tetragonal GeTe2 in I-42d, tetragonal by HSEsol => calculated least direct gap 1.65 eV, calculated band gap with spin-orbit coupling 0.61 eV, density 5.42 g/cm³, energy above competing phases 27 meV/atom [expt.: GeTe2 (phase not stated): optical gap 0.82 eV (film, annealed at 100 °C, partly crystallised, Tauc plot)]
monoclinic Sr2Au3Bi(101) surface in P21/m, monoclinic by DFT (PBEsol) => work function 3.16 eV
trigonal ordered HgSe0.8S0.2 in P3m1, trigonal by r2SCAN+rVV10 => bulk modulus 54 GPa
Cd3TeS2 in Fdd2 by r2SCAN+rVV10 => shear modulus 15 GPa, Young's modulus 42 GPa
Sr2Sb2O7 in Imma by DFT (r2SCAN) => volume 13.7 Å³/atom
AgCuHgSiS4 in I-4 by hybrid DFT (HSE06) => calculated least direct gap 1.46 eV
tetragonal SnV2O6 in P42/mnm, tetragonal, temperature: 300 by DFT (r2SCAN) => share of the heat-carrying phonons' scattering that is by four-phonon collisions at 300 K by the Boltzmann equation in r2SCAN 10.1 %, free path beyond which half of the heat is carried at 300 K by the Boltzmann equation in r2SCAN 12.7 nm
Ag2CdSnSe3S in Cm by DFT (r2SCAN) => density 5.48 g/cm³, energy above competing phases 3 meV/atom, cohesive energy 3.00 eV/atom
BaZn2Sn2 in P4/nmm, (112) surface by DFT (r2SCAN) => work function 3.70 eV
hexagonal EuGaSn in P63/mmc, hexagonal by DFT (r2SCAN) => density 7.04 g/cm³, energy above competing phases -37 meV/atom, cohesive energy 3.43 eV/atom, states at Fermi level 0.22 per eV per atom
RuAs4 in C2221 by DFT (r2SCAN) => density 7.03 g/cm³, energy above competing phases 30 meV/atom, cohesive energy 3.80 eV/atom
tetragonal PtZn3(110) surface in I4/mmm, tetragonal by DFT (r2SCAN) => surface energy 1.36 J/m2